DFT results

According to PBE0-D3(BJ)//ωB97X-D3(BJ), the reactant complex of the gas-phase ligand exchange RuF5 + BH3 → RuHF4 + BH2F (quartet) (remark: not checked against measurements) has an enthalpy at 298 K relative to the separated reactants of -68.3 kJ/mol.
According to r²SCAN-D4//ωB97X-D3(BJ), the product complex of the gas-phase ligand exchange Rh(acac)(cod) + SiH2Cl2 → Rh(cod)Cl + SiH2ClOC(CH3)(CHC(CH3)(O)) (singlet; acac: acetylacetonate, cod: 1,5-cyclooctadiene) (remark: not checked against measurements) has an enthalpy at 298 K relative to the separated reactants of -36.5 kJ/mol.
According to PW6B95-D3(BJ)//ωB97X-D3(BJ), the reactant complex of the gas-phase reaction MoH2Cp2 + Si(OH)(OSiH3)3 → MoHCp2(OH) + SiH(OSiH3)3 (singlet; second reactant: a molecular model of a lone silanol; surface modeled: silica) (remark: not checked against measurements) has an enthalpy at 298 K relative to the separated reactants of -51.4 kJ/mol.
According to PBE0-D3(BJ)//ωB97X-D3(BJ), the product complex of the gas-phase ligand exchange TiI4 + Zn(C2H5)2 → Ti(C2H5)I3 + Zn(C2H5)I (singlet) (remark: not checked against measurements) has an enthalpy at 298 K relative to the separated reactants of -80.9 kJ/mol.
According to r²SCAN-D4//ωB97X-D3(BJ), the reactant complex of the gas-phase insertion RhCl(PF3)2 + SiF2 → Rh(SiClF2)(PF3)2 (singlet) (remark: not checked against measurements) has an enthalpy at 298 K relative to the separated reactants of -170.4 kJ/mol.
At the r²SCAN-D4//ωB97X-D3(BJ) level, an intermediate of the gas-phase ligand exchange MoO2F2 + AlH3 → MoH(O)2F + AlH2F (singlet, whose only reacting bonds are the old Mo-F and the new Mo-H, off the path) (remark: not checked against measurements) shows an enthalpy at 298 K relative to the separated reactants of -117.7 kJ/mol.
According to ωB97M-V//ωB97X-D3(BJ), the complexed product pair [Si(CH3)3(OCH2)···Si(OH)(OSiH3)3] from the reaction of Si(CH3)3(OCH3) with Si(O)(OSiH3)3 in the gas phase (doublet; second reactant: a molecular model of a non-bridging oxygen, which is an Si-O radical; surface modeled: silica) (remark: not checked against measurements) has an enthalpy at 298 K relative to the separated reactants of -145.8 kJ/mol.
According to r²SCAN-D4//ωB97X-D3(BJ), the reactant complex of the gas-phase reaction SiCl3(CH2CH2CH3) + Si(O)(OSiH3)3 → SiCl3(CHCH2CH3) + Si(OH)(OSiH3)3 (doublet; second reactant: a molecular model of a non-bridging oxygen, which is an Si-O radical; surface modeled: silica) (remark: not checked against measurements) has an enthalpy at 298 K relative to the separated reactants of -24.9 kJ/mol.